DFT results

formula  space group  method  result
NaTlZn2F6  P4/mmm  DFT-r2SCAN  electron density of states mass 0.60 m_e; effective density of conduction states at 300 K 1.2e+19 per cm³; distance to the next conduction band 1.75 eV; hole mass 1.6 m_e; hole density of states mass 4.5 m_e; effective density of valence states at 300 K 2.4e+20 per cm³
rhombohedral NaZn$_4$AsP$_2$  R$\bar{3}$m  DFT-r2SCAN  electron density of states mass 1.4 m_e; effective density of conduction states at 300 K 4.2e+19 per cm³; distance to the next conduction band 0.82 eV; hole mass 0.54 m_e; hole density of states mass 1.2 m_e; effective density of valence states at 300 K 3.3e+19 per cm³
orthorhombic thallium manganese chloride  Pnma  r²SCAN+U+rVV10  electron density of states mass 1.6 m_e; effective density of conduction states at 300 K 5.2e+19 per cm³; distance to the next conduction band of its spin 0.00 eV; hole mass 5.2 m_e; hole density of states mass 4.6 m_e; effective density of valence states at 300 K 2.4e+20 per cm³
monoclinic tin(II) tetrafluoroborate  C2/m  r²SCAN+rVV10  electron density of states mass 1.3 m_e; effective density of conduction states at 300 K 3.8e+19 per cm³; distance to the next conduction band 1.29 eV; hole mass 2.6 m_e; hole density of states mass 6.3 m_e; effective density of valence states at 300 K 4e+20 per cm³
C7H16N8O4S2  C2  r²SCAN+rVV10  electron density of states mass 6.3 m_e; effective density of conduction states at 300 K 4e+20 per cm³; distance to the next conduction band 0.10 eV; hole mass 8.5 m_e; hole density of states mass 7.4 m_e; effective density of valence states at 300 K 5.1e+20 per cm³
Li2PbUCl8  P-1  r²SCAN+U  electron density of states mass 11 m_e; effective density of conduction states at 300 K 9.7e+20 per cm³; distance to the next conduction band of its spin 0.37 eV; distance to the conduction bottom of the other spin 1.00 eV; hole mass 8.0 m_e; hole density of states mass 4.5 m_e
KLiMnI4  I-4  r²SCAN+U+rVV10  electron density of states mass 1.4 m_e; effective density of conduction states at 300 K 4.2e+19 per cm³; distance to the next conduction band of its spin 0.14 eV; hole mass 14 m_e; hole density of states mass 10 m_e; effective density of valence states at 300 K 8.2e+20 per cm³
rhombohedral BaRuF$_6$  R$\bar{3}$m  DFT-r2SCAN  electron density of states mass 16 m_e; effective density of conduction states at 300 K 1.7e+21 per cm³; distance to the next conduction band of its spin 0.00 eV; hole mass 37 m_e; hole density of states mass 19 m_e; effective density of valence states at 300 K 2e+21 per cm³
monoclinic Hg$_3$VSe$_2$F$_6$  C2/m  r²SCAN+U+rVV10  electron density of states mass 4.8 m_e; effective density of conduction states at 300 K 2.7e+20 per cm³; distance to the next conduction band of its spin 0.01 eV; distance to the conduction bottom of the other spin 0.67 eV; hole mass 22 m_e; hole density of states mass 14 m_e
triclinic C$_{24}$H$_{30}$F$_8$N$_2$O$_6$  P$\bar{1}$  r²SCAN+rVV10  electron density of states mass 5.3 m_e; effective density of conduction states at 300 K 3.1e+20 per cm³; distance to the next conduction band 0.03 eV; hole density of states mass 17 m_e; effective density of valence states at 300 K 1.8e+21 per cm³; distance to the next valence band 0.09 eV
tetragonal Ba$_2$SeF$_2$  I4/mmm  r²SCAN+rVV10  electron density of states mass 0.90 m_e; effective density of conduction states at 300 K 2.2e+19 per cm³; distance to the next conduction band 0.17 eV; hole mass 1.2 m_e; hole density of states mass 8.1 m_e; effective density of valence states at 300 K 5.7e+20 per cm³
rhombohedral CaSc$_2$PaS$_6$  R3  DFT-r2SCAN  electron density of states mass 8.7 m_e; effective density of conduction states at 300 K 6.4e+20 per cm³; distance to the next conduction band of its spin 0.04 eV; distance to the conduction bottom of the other spin 0.13 eV; hole density of states mass 19 m_e; effective density of valence states at 300 K 2.1e+21 per cm³
Ca3VBr8  R-3m  r²SCAN+U+rVV10  electron density of states mass 2.2 m_e; effective density of conduction states at 300 K 8.4e+19 per cm³; distance to the next conduction band of its spin 0.10 eV; hole mass 16 m_e; hole density of states mass 8.7 m_e; effective density of valence states at 300 K 6.5e+20 per cm³
monoclinic CaGeO$_2$(OH)$_2$  Cc  DFT-r2SCAN  electron density of states mass 0.45 m_e; effective density of conduction states at 300 K 7.6e+18 per cm³; distance to the next conduction band 2.65 eV; hole mass 3.3 m_e; hole density of states mass 9.8 m_e; effective density of valence states at 300 K 7.7e+20 per cm³
rhombohedral TlErSe$_2$  R$\bar{3}$m  r²SCAN+rVV10  electron density of states mass 2.5 m_e; effective density of conduction states at 300 K 1e+20 per cm³; distance to the next conduction band 0.06 eV; hole mass 0.28 m_e; hole density of states mass 0.31 m_e; effective density of valence states at 300 K 4.4e+18 per cm³
YAgS2  Imma  DFT-r2SCAN  electron density of states mass 0.30 m_e; effective density of conduction states at 300 K 4.1e+18 per cm³; distance to the next conduction band 0.29 eV; hole mass 0.58 m_e; hole density of states mass 1.9 m_e; effective density of valence states at 300 K 6.7e+19 per cm³
Sr3Nd2UAs6  C2/m  r²SCAN+rVV10  electron density of states mass 12 m_e; effective density of conduction states at 300 K 1.1e+21 per cm³; distance to the next conduction band 0.13 eV; hole mass 1.1 m_e; hole density of states mass 3.0 m_e; effective density of valence states at 300 K 1.3e+20 per cm³
C10H4Fe2O7S  P-1  r²SCAN+rVV10  electron density of states mass 10 m_e; effective density of conduction states at 300 K 7.9e+20 per cm³; distance to the next conduction band 0.00 eV; hole mass 45 m_e; hole density of states mass 16 m_e; effective density of valence states at 300 K 1.6e+21 per cm³
orthorhombic TiSn$_3$O$_8$  Immm  DFT-r2SCAN  electron density of states mass 1.5 m_e; effective density of conduction states at 300 K 4.5e+19 per cm³; distance to the next conduction band 0.43 eV; hole mass 1.7 m_e; hole density of states mass 1.6 m_e; effective density of valence states at 300 K 5.2e+19 per cm³
PrGdZn2As2O2  P4mm  DFT-r2SCAN  electron density of states mass 0.33 m_e; effective density of conduction states at 300 K 4.8e+18 per cm³; distance to the next conduction band of its spin 0.18 eV; hole mass 0.43 m_e; hole density of states mass 2.0 m_e; effective density of valence states at 300 K 7.3e+19 per cm³
LiBiTi2O6  R3  DFT-r2SCAN  electron density of states mass 7.9 m_e; effective density of conduction states at 300 K 5.6e+20 per cm³; distance to the next conduction band 0.00 eV; hole mass 2.6 m_e; hole density of states mass 7.2 m_e; effective density of valence states at 300 K 4.9e+20 per cm³
KAg(NO3)2  C2/c  DFT-r2SCAN  electron density of states mass 2.0 m_e; effective density of conduction states at 300 K 7.1e+19 per cm³; distance to the next conduction band 0.64 eV; hole mass 17 m_e; hole density of states mass 18 m_e; effective density of valence states at 300 K 2e+21 per cm³
trigonal RbIrPoO$_6$  P312  DFT-r2SCAN  electron density of states mass 8.5 m_e; effective density of conduction states at 300 K 6.2e+20 per cm³; distance to the next conduction band of its spin 0.11 eV; hole mass 1.1 m_e; hole density of states mass 2.8 m_e; effective density of valence states at 300 K 1.2e+20 per cm³
tetragonal Cs$_2$Li$_2$TeSe  P4mm  r²SCAN+rVV10  electron density of states mass 1.6 m_e; effective density of conduction states at 300 K 5.2e+19 per cm³; distance to the next conduction band 0.35 eV; hole mass 1.2 m_e; hole density of states mass 2.2 m_e; effective density of valence states at 300 K 8.1e+19 per cm³
tetragonal RbNa$_2$PSe$_4$  P$\bar{4}$2$_1$c  r²SCAN+rVV10  electron density of states mass 0.64 m_e; effective density of conduction states at 300 K 1.3e+19 per cm³; distance to the next conduction band 0.88 eV; hole mass 2.0 m_e; hole density of states mass 2.0 m_e; effective density of valence states at 300 K 7e+19 per cm³
trigonal YCdIO$_6$  P$\bar{3}$1c  DFT-r2SCAN  electron density of states mass 0.41 m_e; effective density of conduction states at 300 K 6.7e+18 per cm³; distance to the next conduction band 1.24 eV; hole mass 4.7 m_e; hole density of states mass 13 m_e; effective density of valence states at 300 K 1.2e+21 per cm³
rhombohedral KMo(BO$_3$)$_2$  R$\bar{3}$  r²SCAN+U  electron density of states mass 3.4 m_e; effective density of conduction states at 300 K 1.6e+20 per cm³; distance to the next conduction band of its spin 0.13 eV; hole mass 3.3 m_e; hole density of states mass 4.9 m_e; effective density of valence states at 300 K 2.7e+20 per cm³
CoSc7Br12  R-3  r²SCAN+rVV10  electron density of states mass 11 m_e; effective density of conduction states at 300 K 9.2e+20 per cm³; distance to the next conduction band 0.06 eV; hole mass 4.3 m_e; hole density of states mass 10 m_e; effective density of valence states at 300 K 8e+20 per cm³
orthorhombic Ca$_2$ZnP$_2$  Cmc2$_1$  DFT-r2SCAN  electron density of states mass 0.56 m_e; effective density of conduction states at 300 K 1e+19 per cm³; distance to the next conduction band 0.93 eV; hole mass 0.54 m_e; hole density of states mass 0.66 m_e; effective density of valence states at 300 K 1.3e+19 per cm³
Cs2Co3S4  Ibam  DFT-r2SCAN  electron density of states mass 4.3 m_e; effective density of conduction states at 300 K 2.2e+20 per cm³; distance to the next conduction band of its spin 0.06 eV; hole mass 2.2 m_e; hole density of states mass 4.2 m_e; effective density of valence states at 300 K 2.1e+20 per cm³
monoclinic Rb$_2$KTlI$_4$  P2/m  r²SCAN+rVV10  electron density of states mass 0.77 m_e; effective density of conduction states at 300 K 1.7e+19 per cm³; distance to the next conduction band 0.62 eV; hole mass 3.8 m_e; hole density of states mass 6.3 m_e; effective density of valence states at 300 K 3.9e+20 per cm³
PrZn2PN4  I-42m  DFT-r2SCAN  electron density of states mass 0.32 m_e; effective density of conduction states at 300 K 4.5e+18 per cm³; distance to the next conduction band 1.01 eV; hole mass 0.88 m_e; hole density of states mass 1.4 m_e; effective density of valence states at 300 K 4.2e+19 per cm³